Simulation summary

r²SCAN+rVV10 run on Ra2PbSe3 [Immm, orthorhombic] finished: energy separation between the two highest valence bands = 0.10 eV
r2SCAN meta-GGA run on LaMg5Ag2 [Immm, orthorhombic] finished: elastic modulus c11 = 52.5 GPa, elastic modulus c12 = 41.9 GPa, elastic modulus c13 = 47.5 GPa, elastic modulus c22 = 77.5 GPa, elastic modulus c23 = 31.3 GPa, elastic modulus c33 = 75.6 GPa